First-principles data

formula & space group & system & theory & result \\
\hline
YHf2N3 & I4/mmm & spin-orbit: if heavy & Eliashberg theory (on r2SCAN's linear response, with PBEsol's spin-orbit correction) & ξ$_{clean}$ (r²SCAN, incl. spin-orbit coupling correction, if any) 120 nm; relative width of the superconducting gap distribution on the Fermi surface in r2SCAN, with any spin-orbit coupling correction 32 %; λ⟨ω²⟩ (r2SCAN, with any SOC correction) 942 meV² \\
Nb3W & Pmma & - & Eliashberg theory (on r2SCAN's linear response, with PBEsol's spin-orbit correction) & ξ$_{clean}$ (r²SCAN, incl. spin-orbit coupling correction, if any) 64 nm; λ⟨ω²⟩ (r2SCAN, with any SOC correction) 277 meV²; logarithmic moment ω$_{log}$ of the Eliashberg spectral function at the r2SCAN level, after any spin-orbit correction 14.0 meV \\